Calculated properties

## aqueous cleavage of the Si-N bond of Si(SiH3)(NH2)2-NHSiH3 (a cluster model of silicon-rich nitride) by acid hydrolysis with H3O⁺, 3 further explicit waters, etchant at 1 mol/L, associative path
r2SCAN-D4/SMD//B3LYP-D4 results
remark: this method missed its lab check; the change with temperature is unreliable; probably overstates the barrier, as another protonated group would leave first; ωB97M-V's Si-N barriers are far below those from measured etch rates
log10 of the Eyring rate per bond in s⁻¹ (80 °C, 1 mol/L of etchant): 4.5
log10 of the Eyring rate per bond in s⁻¹ (160 °C, 1 mol/L of etchant): 5.8

## the aqueous oxidation of the Si-Ge bond of Si(OH)3-GeH3 (a cluster model of SiGe) by HO2⁻, 3 further explicit waters, etchant at 1 mol/L, multistep oxidation
r2SCAN-D4/SMD//B3LYP-D4 results
remark: this method missed its lab check; the change with temperature is unreliable; ωB97M-V's barriers for Ge and SiGe are far above those from measured etch rates
log10 of the Eyring rate per bond in s⁻¹ (80 °C, 1 mol/L of etchant): 6.8

## the aqueous cleavage of the Si-O bond of Si(OH)F2-OSiH3 (a cluster model of SiO2) by F⁻, 3 further explicit waters, etchant at 1 mol/L, associative path
ωB97M-V/C-PCM//B3LYP-D4 results
remark: this method missed its lab check; the change with temperature is unreliable
log10 of the Eyring rate per bond in s⁻¹ (80 °C, 1 mol/L of etchant): 2.2

## the aqueous cleavage of the Ge-Ge bond of GeH(GeH3)(SiH3)-GeH3 (a cluster model of SiGe) by HF, 3 further explicit waters, etchant at 1 mol/L, direct path with no adduct
LC-ωPBE-D3(BJ)/SMD//B3LYP-D4 results
remark: this method missed its lab check; the change with temperature is unreliable; ωB97M-V's barriers for Ge and SiGe are far above those from measured etch rates
log10 of the Eyring rate per bond in s⁻¹ (80 °C, 1 mol/L of etchant): -14.8

## aq. HOCl oxidation of Si(GeH3)(OH)2-GeH3 (Si-Ge bond, SiGe cluster model), 3 further explicit waters, etchant at 1 mol/L, multistep oxidation
ωB97M-V/C-PCM//B3LYP-D4 results
remark: this method missed its lab check; the change with temperature is unreliable; ωB97M-V's barriers for Ge and SiGe are far above those from measured etch rates
log10 of the Eyring rate per bond in s⁻¹ (80 °C, 1 mol/L of etchant): -2.9

## the aqueous cleavage of the Ge-H bond of Ge(GeH3)(OH)2-H (a cluster model of germanium) by F⁻, 3 further explicit waters, etchant at 1 mol/L, associative path
LC-ωPBE-D3(BJ)/SMD//B3LYP-D4 results
remark: this method missed its lab check; the change with temperature is unreliable; ωB97M-V's barriers for Ge and SiGe are far above those from measured etch rates
log10 of the Eyring rate per bond in s⁻¹ (80 °C, 1 mol/L of etchant): -11.7

## H2O2-mediated Ge–O bond scission in the GeO2 model cluster GeCl(OH)2-OGeH3 in water without cleavage of the etchant's O–O bond, 3 further explicit waters, etchant at 1 mol/L, associative path
LC-ωPBE-D3(BJ)/SMD//B3LYP-D4 results
remark: this method missed its lab check; the change with temperature is unreliable
log10 of the Eyring rate per bond in s⁻¹ (80 °C, 1 mol/L of etchant): 3.1

## H2SO4-aided aqueous reaction of water with the SiO2 model cluster SiF3-OSiH3 that breaks the Si–O bond, 3 further explicit waters, etchant at 1 mol/L, its parts already together, associative path
ωB97M-V/C-PCM//B3LYP-D4 results
remark: this method missed its lab check; the change with temperature is unreliable
log10 of the Eyring rate per bond in s⁻¹ (80 °C, 1 mol/L of preassociated etchant): 3.1
log10 of the Eyring rate per bond in s⁻¹ (160 °C, 1 mol/L of preassociated etchant): 3.1

## wet-etch step in which HF(aq) and H3O⁺(aq) together cleave the B-O bond of B(OH)F-OSi(OH)3 (model cluster for borosilicate glass), 3 further explicit waters, etchant at 1 mol/L, its parts already together, associative path
PBE0-D3(BJ)/SMD//B3LYP-D4 results
remark: this method missed its lab check; the change with temperature is unreliable; rough, as its top isn't a saddle
log10 of the Eyring rate per bond in s⁻¹ (80 °C, 1 mol/L of preassociated etchant): 6.2

## the aqueous cleavage of the Si-Si bond of SiF-Si across the dimer of a nine-atom cage cut from Si(100) and capped with H (a cluster model of silicon) by OH⁻, 3 further explicit waters, etchant at 1 mol/L, associative path
r2SCAN-D4/SMD//B3LYP-D4 results
remark: this method missed its lab check; the change with temperature is unreliable
log10 of the Eyring rate per bond in s⁻¹ (80 °C, 1 mol/L of etchant): 6.4

## aqueous-phase Ta–O bond scission in the Ta2O5 cluster model TaO(OH)2-OTaO(OH)2 by HO2⁻ without O–O cleavage in the anion, 3 further explicit waters, etchant at 1 mol/L, a path on which the metal first binds the new group
ωB97M-V/C-PCM//B3LYP-D4 results
remark: this method missed its lab check; the change with temperature is unreliable; rough, as its top isn't a saddle; the metal has fewer neighbors than in many solids, so may react far more easily than its film; the metal may hold too few waters; ωB97M-V's barriers on metals are below measured ones; forms with a further bridge, which can be much lower, were left out
log10 of the Eyring rate per bond in s⁻¹ (80 °C, 1 mol/L of etchant): 2.4

## wet chemical oxidation of the Si-Si bond of SiH(OH)2-SiH3 (Si cluster model) with aqueous H2O2, 3 further explicit waters, etchant at 1 mol/L, multistep oxidation
r2SCAN-D4/SMD//B3LYP-D4 results
remark: this method missed its lab check; the change with temperature is unreliable
log10 of the Eyring rate per bond in s⁻¹ (80 °C, 1 mol/L of etchant): 3.4

## oxidation of the Ge–Si bond in the SiGe cluster model GeH2(SiH3)-SiH3 by HO2⁻ in water, 1 further explicit water, etchant at 1 mol/L, multistep oxidation
PBE0-D3(BJ)/SMD//B3LYP-D4 results
remark: this method missed its lab check; the change with temperature is unreliable; with so few waters the separated reactants lie too high, so the etchant seems too reactive; ωB97M-V's barriers for Ge and SiGe are far above those from measured etch rates
log10 of the Eyring rate per bond in s⁻¹ (80 °C, 1 mol/L of etchant): 7.1

## the aqueous cleavage of the Si-Si bond of Si(SiH3)2F-SiH3 (a cluster model of silicon) by HF2⁻, 3 further explicit waters, etchant at 1 mol/L, associative path
DLPNO-CCSD(T)/CBS//B3LYP-D4 plus ωB97M-V/SMD solvation results
remark: this method missed its lab check; the change with temperature is unreliable; B3LYP-D4 and ωB97M-V disagree, so the saddle may be misplaced
log10 of the Eyring rate per bond in s⁻¹ (80 °C, 1 mol/L of etchant): -2.2

## H2O2-mediated Y–O bond scission in the Y2O3 model cluster Y(OH)2(H2O)-OY(OH)2(H2O) in water without cleavage of the etchant's O–O bond, 3 further explicit waters, etchant at 1 mol/L, a path on which the metal first binds the new group
PBE0-D3(BJ)/SMD//B3LYP-D4 results
remark: this method missed its lab check; the change with temperature is unreliable; the metal has fewer neighbors than in many solids, so may react far more easily than its film; the metal may hold too few waters; ωB97M-V's barriers on metals are below measured ones; forms with a further bridge, which can be much lower, were left out
log10 of the Eyring rate per bond in s⁻¹ (80 °C, 1 mol/L of etchant): 6.2

## splitting of the Zn(OH)(H2O)2-OIn(OH)2(H2O) cluster at its Zn-O linkage by OH⁻ in aqueous medium (model for IGZO, ITO and other In, Ga, Zn or Sn oxides), 3 further explicit waters, etchant at 1 mol/L, hydrolysis
ωB97M-V/C-PCM//B3LYP-D4 results
remark: this method missed its lab check; the change with temperature is unreliable; the metal has fewer neighbors than in many solids, so may react far more easily than its film; the metal may hold too few waters; ωB97M-V's barriers on metals are below measured ones; forms with a further bridge, which can be much lower, were left out
log10 of the Eyring rate per bond in s⁻¹ (80 °C, 1 mol/L of etchant): 4.7

## aqueous cleavage of the In-O bond of In(OH)2(H2O)-OSn(OH)3 (a cluster model of an oxide of In, Ga, Zn or Sn, such as IGZO or ITO) by water, 3 further explicit waters, in pure water, hydrolysis
r2SCAN-D4/SMD//B3LYP-D4 results
remark: this method missed its lab check; the change with temperature is unreliable; the metal has fewer neighbors than in many solids, so may react far more easily than its film; the metal may hold too few waters; ωB97M-V's barriers on metals are below measured ones; forms with a further bridge, which can be much lower, were left out
log10 of the Eyring rate per bond in s⁻¹ (80 °C, in pure water): 8.2
log10 of the Eyring rate per bond in s⁻¹ (160 °C, in pure water): 8.7

## reaction of the OH⁻ anion with Si(OSiH3)2F–OSiH3 (model compound for SiO2) that cleaves the Si–O linkage in water, 3 further explicit waters, etchant at 1 mol/L, associative path
PBE0-D3(BJ)/SMD//B3LYP-D4 results
remark: this method missed its lab check; the change with temperature is unreliable
log10 of the Eyring rate per bond in s⁻¹ (80 °C, 1 mol/L of etchant): 4.3

## aqueous cleavage of the Si-O bond of Si-OH at a corner of the cage Si4O6, whose other corners bear H (a cluster model of SiO2) by H3PO4, 3 further explicit waters, etchant at 1 mol/L, associative path
PBE0-D3(BJ)/SMD//B3LYP-D4 results
remark: this method missed its lab check; the change with temperature is unreliable
log10 of the Eyring rate per bond in s⁻¹ (80 °C, 1 mol/L of etchant): 3.7
log10 of the Eyring rate per bond in s⁻¹ (160 °C, 1 mol/L of etchant): 3.4

## aqueous cleavage of the P-O bond of [P(O)(OH)2-OP(O)2(OH)]⁻ by water, 3 further explicit waters, in pure water, direct path with no adduct
r2SCAN-D4/SMD//B3LYP-D4 results
remark: this method missed its lab check; the change with temperature is unreliable
log10 of the Eyring rate per bond in s⁻¹ (80 °C, in pure water): -4.0
log10 of the Eyring rate per bond in s⁻¹ (160 °C, in pure water): -0.7

## the aqueous cleavage of the Si-N bond of Si(NHSiH3)2(OH)-NHSiH3 (a cluster model of silicon nitride) by HF2⁻ with NH4⁺, 3 further explicit waters, etchant at 1 mol/L, its parts already together, associative path
r2SCAN-D4/SMD//B3LYP-D4 results
remark: this method missed its lab check; the change with temperature is unreliable; ωB97M-V's Si-N barriers are far below those from measured etch rates
log10 of the Eyring rate per bond in s⁻¹ (80 °C, 1 mol/L of preassociated etchant): 3.5

## the aqueous cleavage of the Ge-H bond of Ge(OH)3-H by OH⁻, 3 further explicit waters, etchant at 1 mol/L, associative path
ωB97M-V/C-PCM//B3LYP-D4 results
remark: this method missed its lab check; the change with temperature is unreliable; ωB97M-V's barriers for Ge and SiGe are far above those from measured etch rates
log10 of the Eyring rate per bond in s⁻¹ (80 °C, 1 mol/L of etchant): -0.8

## aqueous cleavage of the Si-Si bond of Si(OH)-Si across the dimer of a nine-atom cage cut from Si(100) and capped with H (a cluster model of silicon) by water, 3 further explicit waters, in pure water, direct path with no adduct
PBE0-D3(BJ)/SMD//B3LYP-D4 results
remark: this method missed its lab check; the change with temperature is unreliable; a lower path may exist
log10 of the Eyring rate per bond in s⁻¹ (80 °C, in pure water): 0.8
log10 of the Eyring rate per bond in s⁻¹ (160 °C, in pure water): 1.4

## H3O⁺-assisted Si–O bond cleavage by HF in the low-k organosilicate cluster model Si(CH3)2(OH)-OH in aqueous solution, 3 further explicit waters, etchant at 1 mol/L, its parts already together, direct path with no adduct
ωB97M-V/C-PCM//B3LYP-D4 results
remark: this method missed its lab check; the change with temperature is unreliable
log10 of the Eyring rate per bond in s⁻¹ (80 °C, 1 mol/L of preassociated etchant): 3.5